DFT results

| formula | space group | case | method | remark | result |
|---|---|---|---|---|---|
| Y₅GeTe₄ | - | (001) thin film, thickness of about 9 Å, with substitution of the outermost Y by La | HSE06 | - | work function 2.6 eV |
| Ni2H | P-3m1 | (10-10) surface, 10.9 Å film | HSE12s | - | calculated band gap 0.0 eV |
| Al₂GaBN₄ | I-4, #82 | (100) slab, thickness t = 4.2 Å | GGA-PBEsol | - | calculated band gap 1.5 eV |
| Au2Al | Fm-3m | (110) surface, 8.5 Å film | r²SCAN | doubtful | work function 4.7 eV |
| Pd₂ZrSc₃ | P4/mmm, #123 | - | r²SCAN | - | volume 20 Å³ per atom |
| Ca2PtAu | P4/mmm | In substituting for Au, 1 in 8 | HSE06 | - | substitution energy 0.7 eV |
| AlB3N4 | R3m | (11-20) surface, 6.7 Å film | r²SCAN | - | electron affinity 3.0 eV |
| Ga5As4Sb | I-4 | - | GGA-PBEsol | - | energy of formation -0.3 eV per atom |
| MnCoB2 | Pmc21 | - | BEEF-vdW | - | density of states within about 0.4 eV of the Fermi level 0.679 states/eV per atom; spin polarisation near the Fermi level -36.59 %; largest spin moment on one atom 1.842 μB |
| ordered Sn₀.₁₈₇₅Ge₀.₁₈₇₅Si₀.₆₂₅ | Cm, #8 | neutral Sn vacancy defect (next to 1 Ge and 3 Si), simulation box of 32 atoms | GGA-PBEsol | - | density of states within about 0.4 eV of the Fermi level 0.206 states/eV per atom |
| NbSnTiS₆ | Cm, #8 | Bi at the Sn position, Bi doping level: 25% | r2SCAN+D3(BJ) | - | lattice constant a 13.18 Å; lattice constant b 3.510 Å; lattice constant c 8.470 Å; mean distance from the doped site to its 6 nearest neighbours 2.704 Å; change in volume per atom 1.691 % |
| zircon-type CrTmO₄ | - | - | HSE06 | doubtful: the run may have ended in a false, metastable or unconverged electronic or spin state | net moment 0.2 μB per atom |
| GaSI | Pmn2₁, #31 | neutral S vacancy defect, 36 atoms per supercell, pure elements as reference | vdW-DF2 | doubtful: it includes the strain energy of another functional's geometry | defect formation energy 2.3 eV |
| V₅B₂C | I4/mcm, #140 | neutral B vacancy defect, 32 atoms per supercell, pure elements as reference | HSE06 | doubtful: it includes the strain energy of another functional's geometry | defect formation energy 3.6 eV |
| Fe₄YGe₂ | - | (100) thin film, slab thickness of about 7 Å | BEEF-vdW | - | work function 4.7 eV |
| Sn3GeC4 | P-43m | - | r²SCAN | - | energy of mixing from Sn3Ge5 and Sn3C5 in the P-43m structure -286.9 meV/atom |